Crystal & Symmetry & Case & Theory & Remark & Result \\
\hline
tetragonal AlMo4Ti5 & No. 123 & - & HSE06 & - & density of states within about 0.2 eV of the Fermi energy 1.002 states/eV per atom \\
cubic AlTaW2 & No. 225 & - & LDA & - & density of states within about 0.2 eV of the Fermi energy 0.881 states/eV per atom; mean magnitude of the group velocity on the Fermi surface 4.535 10⁵ m/s \\
orthorhombic ordered W0.5Mo0.5 & No. 65 & - & r2SCAN & - & density of states within about 0.2 eV of the Fermi energy 0.485 states/eV per atom; mean magnitude of the group velocity on the Fermi surface 8.079 10⁵ m/s; VRH shear modulus G 141.7 GPa; VRH Young's modulus 366.6 GPa; Voigt-Reuss-Hill Poisson ratio ν_VRH 0.294; longitudinal wave speed cL in a polycrystal 5.753 km/s \\
VAl2F4 & I4/mmm & on the lattice of VTl2F4 & LDA & - & density of states within about 0.2 eV of the Fermi energy 0.597 states/eV per atom; DOS spin polarization near EF 75.92 %; maximum atom-resolved spin moment 1.982 μ_B \\
cubic Al2La6NO & No. 225 & - & LDA & doubtful & density of states within about 0.2 eV of the Fermi energy 0.554 states/eV per atom \\
orthorhombic Au3Sb & No. 59 & - & AM05 & - & density of states within about 0.2 eV of the Fermi energy 0.374 states/eV per atom \\
L12 Pt3Sn & - & - & LDA & - & density of states within about 0.2 eV of the Fermi energy 0.303 states/eV per atom; mean magnitude of the group velocity on the Fermi surface 3.184 10⁵ m/s \\
trigonal AsGa4N3 & No. 156 & -1.5% biaxial strain in the (10-10) plane & r2SCAN & - & density of states within about 0.2 eV of the Fermi energy 0.079 states/eV per atom; average in-plane normal stress (+ tensile, − compressive) -4.030 GPa \\
tetragonal AuMgPtSc & No. 99 & on the lattice of MgScIrPt & LDA & - & density of states within about 0.2 eV of the Fermi energy 0.407 states/eV per atom; mean magnitude of the group velocity on the Fermi surface 7.353 10⁵ m/s \\
SnWS2Se2 & Cm & - & optB88-vdW & - & density of states within about 0.2 eV of the Fermi energy 0.338 states/eV per atom \\
tetragonal Mo3Si2 & No. 127 & on the lattice of Nb3Si2 & LDA & doubtful: the average over energy may be far from the value at the Fermi level itself, and can even change the other way & density of states within about 0.2 eV of the Fermi energy 0.721 states/eV per atom \\
WCo2 & Cmcm & - & LDA & - & density of states within about 0.2 eV of the Fermi energy 1.039 states/eV per atom \\
trigonal Ga4N3P & No. 156 & - & r2SCAN & - & density of states within about 0.2 eV of the Fermi energy 0.045 states/eV per atom \\
tetragonal CoNPdPt2 & No. 123 & - & HSE06 & - & density of states within about 0.2 eV of the Fermi energy 0.329 states/eV per atom; DOS spin polarization near EF -26.86 %; maximum atom-resolved spin moment 2.527 μ_B \\
tetragonal CaGePt2Si & No. 107 & - & vdW-DF-cx & - & density of states within about 0.2 eV of the Fermi energy 0.508 states/eV per atom \\
TiAu2 & P4/nmm & - & HISS & - & density of states within about 0.2 eV of the Fermi energy 0.397 states/eV per atom \\
orthorhombic CTa2Zr & No. 65 & +2% biaxial strain in the (001) plane & PBEsol & - & density of states within about 0.2 eV of the Fermi energy 0.532 states/eV per atom; mean magnitude of the group velocity on the Fermi surface 3.449 10⁵ m/s; strain energy 17.08 meV/atom; average in-plane normal stress (+ tensile, − compressive) 8.212 GPa \\
trigonal CaCu2ScSi2 & No. 164 & - & r2SCAN-L & - & density of states within about 0.2 eV of the Fermi energy 0.439 states/eV per atom \\
tetragonal InTa3 & No. 123 & -1.2% biaxial strain in the (100) plane & PBEsol & - & density of states within about 0.2 eV of the Fermi energy 0.579 states/eV per atom; mean magnitude of the group velocity on the Fermi surface 3.546 10⁵ m/s; strain energy 3.846 meV/atom; average in-plane normal stress (+ tensile, − compressive) -2.570 GPa \\
cubic AlLiRh2 & No. 225 & on the lattice of MnRh2Al & LDA & - & density of states within about 0.2 eV of the Fermi energy 0.730 states/eV per atom; mean magnitude of the group velocity on the Fermi surface 5.306 10⁵ m/s \\
Al2ScSn & P4/mmm & - & r2SCAN & - & density of states within about 0.2 eV of the Fermi energy 0.487 states/eV per atom; Drude plasma energy ħω_p averaged over directions 7.019 eV; intraband plasma energy for polarisation parallel to the basal plane 6.800 eV; Drude plasma energy ħω_p along the c axis 7.440 eV; (ρλ)_avg over directions 9.508 10⁻¹⁶ Ω m²; in-plane ρ0 × λ (⊥ c) 10.39 10⁻¹⁶ Ω m² \\
hexagonal RhSnTi & No. 194 & - & PBEsol & - & density of states within about 0.2 eV of the Fermi energy 0.687 states/eV per atom; VRH shear modulus G 51.36 GPa; VRH Young's modulus 139.9 GPa; second-order elastic constant C11 281.5 GPa; second-order elastic constant C12 163.3 GPa; second-order elastic constant C13 94.87 GPa \\
CoAuSn2 & P-3m1 & - & AM05 & - & density of states within about 0.2 eV of the Fermi energy 0.582 states/eV per atom; mean magnitude of the group velocity on the Fermi surface 5.903 10⁵ m/s \\
Nb4Ag3 & P6/mmm & - & HSE06 & - & density of states within about 0.2 eV of the Fermi energy 0.756 states/eV per atom \\
hexagonal AlSb2Ti6 & No. 189 & - & HSE06 & - & density of states within about 0.2 eV of the Fermi energy 0.210 states/eV per atom \\
tetragonal Al4InRhY & No. 123 & - & AM05 & - & density of states within about 0.2 eV of the Fermi energy 0.259 states/eV per atom \\
trigonal Al3IrTi & No. 156 & - & optB88-vdW & - & density of states within about 0.2 eV of the Fermi energy 0.602 states/eV per atom \\
orthorhombic Ag2In & No. 63 & - & optB88-vdW & - & density of states within about 0.2 eV of the Fermi energy 0.276 states/eV per atom \\
hexagonal Mo3N4V & No. 187 & +1.2% shear strain between [0001] and [1-100] & LDA & - & density of states within about 0.2 eV of the Fermi energy 0.374 states/eV per atom \\
tetragonal Ir2NiTa & No. 123 & - & r2SCAN+SOC & - & density of states within about 0.2 eV of the Fermi energy 0.786 states/eV per atom \\
tetragonal CaIrNiSi2 & No. 119 & - & HSE06 & - & density of states within about 0.2 eV of the Fermi energy 0.372 states/eV per atom; VRH shear modulus G 78.69 GPa; VRH Young's modulus 196.8 GPa; second-order elastic constant C11 211.6 GPa; second-order elastic constant C12 69.43 GPa; second-order elastic constant C13 104.1 GPa \\
tetragonal CdCuPt2 & No. 99 & - & r2SCAN & - & density of states within about 0.2 eV of the Fermi energy 0.439 states/eV per atom; mean magnitude of the group velocity on the Fermi surface 7.455 10⁵ m/s; Drude plasma energy ħω_p averaged over directions 6.635 eV; intraband plasma energy for polarisation parallel to the basal plane 6.979 eV; Drude plasma energy ħω_p along the c axis 5.886 eV; (ρλ)_avg over directions 8.754 10⁻¹⁶ Ω m² \\